Calculated properties

clean (100) surface of silicon with p(2×2) ordering of buckled dimers, O atom (bonded to H and O) of intact adsorbed H2O2, surface coverage 0.85 nm⁻² | r2SCAN ΔSCF on r2SCAN+rVV10 geometries (remark: at best metastable, as a reacted form is lower; less sure, as electrons probably drifted into a level that the hole pulls down) | core-level O 1s binding energy (from the vacuum level of the adsorbate-free surface, calibrated to one measured line) 537.44 eV
CN adlayer on Si-terminated MnP-type RhSi(011) (b < a < c), slab area 1.58 × 10⁻¹⁴ cm² per cell | optB88-vdW//rev-vdW-DF2 (remark: not checked against measurements; the surface itself rearranges) | mean formation energy per adsorbate (7.6 per nm², against CH4(g), NH3(g) and H2(g)) 2.55 eV | mean formation energy per adsorbate (10.7 per nm², against CH4(g), NH3(g) and H2(g)) 2.79 eV
In + Cs system (two neutral atoms in free space), lowest-energy electronic solution found | scalar-relativistic r2SCAN | highest occupied orbital energy (2.4 Å apart) -2.77 eV | highest occupied orbital energy (2.6 Å apart) -2.65 eV | highest occupied orbital energy (2.8 Å apart) -2.54 eV | highest occupied orbital energy (3 Å apart) -2.44 eV
CCHC adsorbed on the Ir (211) facet | rev-vdW-DF2 | shortest bond from adsorbate C to surface Ir 1.90 Å | longest C-C bond length within the adsorbate 1.45 Å | C-H bond length within the adsorbate 1.09 Å
Ni(CO)4 adsorbed on Si-terminated NiSi2(111) | detailed balance with unit sticking on optB88-vdW//rev-vdW-DF2 (remark: the same calculation in rev-vdW-DF2 missed its lab check on binding energies) | log10 of the desorption rate constant in s⁻¹ (200 °C) 11.4 | log10 of the desorption rate constant in s⁻¹ (300 °C) 12.1 | log10 of the desorption rate constant in s⁻¹ (400 °C) 12.6
Sc_Al + V_N complex at the (101̄0)-plane 180° domain wall in wurtzite AlN, zigzag 180° wall of IDB* type, supercell charge +1, defect coordinates (0.333, 0.667, 0), (0.667, 0.333, 0) in the cell of the non-polar parent, A = 93 Å² per defect | r2SCAN on r2SCAN+rVV10 geometries (remark: not checked against measurements; uncorrected for its images' field, which can attract the wall) | binding energy to the wall (positive if they attract) 0.236 eV | size of its energy difference between the two domains 0.000 eV
amorphous-phase InGaZnO₄, In atom (bonded to 6 O; 3.98 Å from the defect) at an O vacancy (charge 0; the missing O was bonded to 2 In, 1 Ga and 1 Zn; nearest metals In at 2.0 Å, In at 2.1 Å, Ga at 2.4 Å, Zn at 2.4 Å and In at 3.2 Å) | HSE06 on r2SCAN geometries (remark: such values missed their lab check, which had only other elements; a learned potential made the glass) | quadrupole coupling C_Q of ¹¹⁵In 261 MHz
gas-phase reaction HfCl3(OtBu) → HfCl3(OH) + Me2C=CH2 | CCSD(T)//PBE0-D3(BJ) (remark: not checked against measurements) | activation enthalpy at 298 K (one step) 216.2 kJ/mol
reaction MoOCl4(g) + 2 chd(g) → Mo(s) + 2 C6H6(g) + 1/2 O2(g) + 4 HCl(g), chd: 1,3-cyclohexadiene | ωB97M-V with measured sublimation enthalpies (remark: this method missed its lab check) | reaction enthalpy at 298 K 0.72 eV
gas-phase dissociative electron attachment e⁻ + SnMe3(OSiH3) → SnMe2(OSiH3)⁻ + CH3 | B2GP-PLYP-D3(BJ)//ωB97X-D3(BJ) (remark: not checked against measurements) | thermochemical threshold energy at 0 K 0.71 eV
Mg (space group I4/mmm, No. 139), (001) single crystal, transport along [100], fully diffuse surface scattering (p = 0) | r2SCAN + a Boltzmann size-effect model (remark: not checked against measurements; in this method it relaxed into a higher symmetry; the lattice has imaginary phonons at 295 K in one or more functionals) | square-wire resistivity at 295 K (5 nm wide) 18.9 μΩ cm | square-wire resistivity at 295 K (10 nm wide) 11.1 μΩ cm | square-wire resistivity at 295 K (20 nm wide) 7.15 μΩ cm
bare TiN(100) slab, MoF6 adsorbed on a full inhibitor layer of bis(dimethylamino)dimethylsilane (bound by SiMe2(NMe2)2 → SiC4H12N* + C2H6N*; 1.1 per nm²), 1.78 nm² of surface per supercell | transition-state theory on rev-vdW-DF2//r2SCAN+rVV10 (remark: not checked against measurements; its electronic state is in doubt; with estimated vibrations) | Arrhenius activation energy of molecular desorption (400 °C) 4.04 eV | log10 of the rate constant of molecular desorption in s⁻¹ (250 °C) -21.2 | log10 of the rate constant of molecular desorption in s⁻¹ (400 °C) -12.5 | log10 of the rate constant of molecular desorption in s⁻¹ (550 °C) -7.0